Calculated properties

With HSE06, we obtain for InCl (F4̄3m, cubic) a computed smallest direct band-gap energy Eg,dir of 3.06 eV and a computed Eg (with SOC) of 2.92 eV.

Calculations on NbCuF₈ (C2/m, monoclinic) with r2SCAN+rVV10 yield a net magnetic moment μ of 0.0 μB/atom.

With r2SCAN+rVV10, we obtain for Al₂GaIr₃Na (P4/nmm, tetragonal) an E_form of -0.6 eV atom⁻¹.

With HSE06+D3, we obtain for Cs2Li5SbTe2 (I4/mmm) an E_form of -1.1 eV atom⁻¹.